Task: estimate the r2SCAN ΔSCF on r2SCAN+rVV10 geometries result for a surface Si atom (bonded to 3 O, and to O of the adsorbate; 2.0 Å below the adsorbate-free surface's top heavy atom) beside reacted 2,2,6,6-tetramethyl-3,5-heptanedione (enol) (turned into C12H23O2 (with CH3 from the slab, on Si)) on non-crystalline SiO₂ carrying 4.1 Si-CH₃ terminations per nm² of surface (coverage 0.34 per nm²) (remark: its lab check passed, but had no case like this; one small patch, and a learned potential made the glass; other products may be lower).
Answer: core-level Si 2p3/2 binding energy (from the vacuum level of the adsorbate-free surface, calibrated to one measured line) 107.97 eV, core-level Si 2p3/2 binding-energy shift (relative to the substrate's own line) -0.12 eV, initial-state part of the Si 2p3/2 shift (relative to the substrate's own line) -0.02 eV and final-state (screening) part of the Si 2p3/2 shift (relative to the substrate's own line) -0.10 eV

Q: What does HSE06-D3(BJ)//r2SCAN+rVV10 give for a neutral Mg atom on Ga's site in GaN(0001)-(2×2):H with N adatoms (1.05 nm² cell) (remark: r2SCAN+rVV10 missed its lab check; the dopant has lost some of that site's bonds; the polar slab has an unscreened field)?
A: The segregation energy from the fifth atomic layer to the top atomic layer (a site that bears an adatom) (negative if favourable) is -1.36 eV.

Q: What does rev-vdW-DF2 give for SiH₂Br(ads) → SiHBr(ads) + H(ads) on Si-terminated Mo₃Si(110) (remark: not checked against measurements)?
A: The reaction energy (each species adsorbed separately) is 0.12 eV.

Task: estimate the r2SCAN+rVV10 result for polar orthorhombic HfO₂ (space group 29) with cation-site Mg at 3.12% and compensating O vacancies on 1.56% of the O sublattice ((111) film at -3% biaxial strain, one quasi-random Hf31MgO63 cell).
Answer: effective coordination number of Mg 5.5, mean bond length of Mg 2.066 Å, effective coordination number of Hf 6.7, mean bond length of Hf 2.107 Å, effective coordination number of O 3.4 and mean bond length of O 2.105 Å

Q: What does r2SCAN+rVV10//rev-vdW-DF2 give for *NH₂NH → *NHNH + *H on the N/Ti-terminated TiN(100) facet (remark: the same calculation in rev-vdW-DF2 missed its lab check)?
A: The activation barrier from the adsorbed reactant is 1.13 eV.

Q: What does LC-ωPBE-D3(BJ)/SMD//B3LYP-D4 give for the aqueous cleavage of the Si-O bond of Si(OH)3-OH by two HF (3 further explicit waters, etchant at 1 mol/L, its parts already together, associative path) (remark: this method missed its lab check)?
A: The Gibbs energy barrier at 25 °C (largest rise from the reactants or any minimum reached first) is 60.2 kJ/mol and the log10 of the Eyring rate per bond in s⁻¹ (25 °C, 1 mol/L of preassociated etchant) is 2.2.

Task: estimate the r2SCAN+rVV10 result for Pca2₁ ZrO₂ ((101) film at +3% biaxial strain, single domain, axis 1 the long one and 3 along the polarization as counted from fluorite) (remark: not checked against measurements; functionals disagree widely).
Answer: piezoelectric constant e33 -2.49 C/m²

Q: What does ωB97X-D3(BJ) give for gaseous CrI3⁺ (quintet, rearranged, cation of: chromium triiodide)?
A: The shortest Cr-I distance is 2.465 Å.

Q: What does r2SCAN meta-GGA give for interstitial N at the Σ7 (321)[-111] symmetric tilt grain boundary in CsCl-type RuAl (1.0 solute atoms per nm²)?
A: The shortest N-Al distance is 1.98 Å, the shortest N-Ru distance is 2.01 Å, the Bader charge of the N solute is -1.59 e and the expansion normal to the boundary, relative to the clean one is 0.06 Å.

Q: What does PBE0-D3(BJ)/SMD//B3LYP-D4 give for Si-Si bond hydrolysis (Si cluster model: SiH₂(SiH₃)-SiH₃, assisting base: ethylenediamine, solvent: water) (3 further explicit waters, etchant at 1 mol/L, associative path) (remark: this method missed its lab check; in ωB97M-V/SMD it lies below a neighboring minimum, so is no barrier from that side)?
A: The Gibbs energy of the third transition state relative to the separated reactants (H transfer, 25 °C) is 57.5 kJ/mol.

Q: What does r2SCAN+rVV10 give for a surface Ru atom (bonded to 9 Ru, and to O of the adsorbate; 0.1 Å above the adsorbate-free surface's top heavy atom) beside intact adsorbed acetic acid on clean Ru(0001) (coverage 0.99 per nm²)?
A: The shortest bond length Ru-Ru is 2.61 Å, the longest bond length Ru-Ru is 2.73 Å and the bond length Ru-O (to the adsorbate) is 2.15 Å.

Q: What does r2SCAN ΔSCF give for a Ga atom (neighbours O at 1.84, 1.84, 1.86 and 1.87 Å; nearest metal Zn at 3.17 Å) in amorphous InGaZnO4 (cooled at 3 K/ps) (defect-free, quenched sample 3) (remark: not checked against measurements; a learned potential made the glass)?
A: The core-level Ga 2p binding-energy shift (relative to its element's mean in the defect-free film) is -0.28 eV.

Task: estimate the optB88-vdW//rev-vdW-DF2 result for (CH₃)₂NNH₂ adsorbed on the Cu(111) surface (remark: the same calculation in rev-vdW-DF2 missed its lab check).
Answer: adsorption energy (negative if bound) -0.96 eV and formation energy (against CH4(g), NH3(g) and H2(g)) 2.42 eV

Task: estimate the RPBE ΔSCF on r2SCAN+rVV10 geometries result for an F atom (in F4Mo; bonded to Mo, and to Mo of the surface) of reacted MoF6 (split into F4Mo (on Mo and O) and 2 × F (on Mo)) on Mo(110), with half a layer of O in threefold hollows (2×1) (coverage 0.89 per nm²) (remark: its lab check passed, but had no case like this; other products may be lower).
Answer: core-level F 1s binding energy (from the Fermi level, calibrated to one measured line) 684.07 eV

Q: What does r2SCAN-D4//ωB97X-D3(BJ) give for the gas-phase dissociation GaCl3(NCMe) → GaCl2(NCMe) + Cl (NCMe: acetonitrile) (remark: not checked against measurements)?
A: The bond dissociation energy at 0 K is 4.37 eV.

Q: What does r2SCAN-D4//ωB97X-D3(BJ) give for the gas-phase ion-pair formation e⁻ + BCl3(thf) → BCl3⁻ + THF⁺ + e⁻ (thf: tetrahydrofuran) (remark: not checked against measurements)?
A: The thermochemical threshold energy at 0 K is 8.95 eV.

Task: estimate the ωB97M-V/SMD//B3LYP-D4 result for the third intermediate in the aqueous cleavage of the Ge-O bond of GeF3-OGe(OH)3 (a cluster model of GeO2) by F⁻ (3 further explicit waters, etchant at 1 mol/L, associative path; at this point: adduct).
Answer: Ge-O Wiberg bond order (bond to the leaving group) 0.37, intrinsic atomic orbital charge on the central Ge 1.84 e and intrinsic atomic orbital charge on the leaving O -0.79 e

Task: estimate the RPBE on r2SCAN geometries result for an Si atom dissolved interstitially in amorphous Ru₇₀Ta₃₀ (relaxed from the largest voids, mean over sites) (remark: not checked against measurements; a learned potential made the glass; other atoms move most in some hops).
Answer: solution energy at the easiest hop's saddle (against bulk Si) -0.19 eV

Q: What does ωB97X-D3(BJ) give for the SiCl(CH₃)₃ + HCOOH → Si(CH₃)₃(OCHO) + HCl TS (protolysis, gas phase) (singlet path)?
A: The H-Cl distance (forming bond) is 1.85 Å and the H-Cl Mayer bond order (forming bond) is 0.27.

Task: estimate the r2SCAN meta-GGA result for polar orthorhombic HfO₂ (space group 29) with cation-site Pb at 9.38% and compensating O vacancies on 4.69% of the O sublattice (stress-free, one quasi-random Hf29Pb3O61 cell, uniform polarization reversal with the polar and spacer layers swapping roles) (remark: not checked against measurements).
Answer: switching barrier 65.5 meV per formula unit, energy of the reversed state relative to the start, with the dopants left in place 48.7 meV per formula unit and spontaneous polarization (half the charge switched along c) 40.4 μC/cm²

Task: estimate the DFT (PBEsol) result for nitrogen-doped polar orthorhombic ZrO₂ (space group Pca2_1), N on 3.12% of anion sites, compensating V_O on 1.56% of O sites ((111) film at 0% biaxial strain, Zr32O61N2 cell) (remark: not checked against measurements).
Answer: mean static permittivity (at fixed strain) 26.3, static permittivity normal to the film (at fixed strain) 26.8, mean optical permittivity 5.61, static permittivity along the long axis a (at fixed strain) 22.8, static permittivity along b (at fixed strain) 28.0 and static permittivity along the polar axis c (at fixed strain) 28.1

Q: What does r2SCAN+rVV10//rev-vdW-DF2 give for the reaction (EtCp)* → cyclo[C(CHCH3)CHCHCHCH]* + H* on Si-terminated NiSi2(111) (remark: not checked against measurements)?
A: The reaction energy (each species adsorbed separately) is -0.50 eV.

Q: What does HSE06 hybrid DFT give for a Si dangling bond (backed by three O) with added F near the interface of SiO2 on Si(001) (3.1 Å into the amorphous SiO2 from interface 1) (remark: one site in one model; the site was built around H, so may be tight; a lower structure may be missing; not checked against measurements)?
A: The binding energy (positive if bound) relative to interstitial F 4.3 Å into the amorphous SiO2 (Fermi level at the VBM of Si) is 4.42 eV, the binding energy (positive if bound) relative to interstitial F 4.3 Å into the amorphous SiO2 (Fermi level at mid-gap of Si) is 4.11 eV and the binding energy (positive if bound) relative to interstitial F 4.3 Å into the amorphous SiO2 (Fermi level at the CBM of Si) is 3.55 eV.

Q: What does r2SCAN+rVV10 give for tetragonal (P42/nmc) HfO₂:Lu with Lu at a cation-site fraction of 6.25% and compensating V_O at an O-site fraction of 1.56% (stress-free, one quasi-random Hf30Lu2O63 cell) (remark: not checked against measurements)?
A: The computed band gap (counting any defect levels) is 4.77 eV.